PBEsol run on ZrNb5 (space group Cmmm), at 7.5 GPa finished: frequency of the lowest Γ-point optical mode (negative values denote imaginary frequencies) = 100.9 cm-1
PBE0 run on Na2BiOF5 (space group I4mm) finished: frequency of the lowest Γ-point optical mode (negative values denote imaginary frequencies) = -95.88 cm-1
MACE-MPA-0 (machine-learned potential) run on Ni2Cu2Sn (space group I4mm) finished: frequency of the lowest Γ-point optical mode (negative values denote imaginary frequencies) = 107.0 cm-1
MACE-MPA-0 (machine-learned potential) run on gallium telluride (Ga2Te5) (space group #87), +0.75% uniaxial strain along [100] finished: frequency of the lowest Γ-point optical mode (negative values denote imaginary frequencies) = 53.74 cm-1
CHGNet 0.3.0 (machine-learned potential) run on CrAsSiO (space group #129) (remark: doubtful: it relaxed to a cell whose proportions differ from the given one's by over 8%) finished: frequency of the lowest Γ-point optical mode (negative values denote imaginary frequencies) = -56.64 cm-1
PBEsol run on Ga2S3 (space group Imm2), -0.5% biaxial strain in the (001) plane finished: frequency of the lowest Γ-point optical mode (negative values denote imaginary frequencies) = 77.17 cm-1
HSE06 run on β-cristobalite SiO2 (space group #122), +4.5% shear strain between [110] and [001] finished: frequency of the lowest Γ-point optical mode (negative values denote imaginary frequencies) = 99.37 cm-1
r2SCAN run on Pb3GeSe4 (space group #123) finished: frequency of the lowest Γ-point optical mode (negative values denote imaginary frequencies) = -132.1 cm-1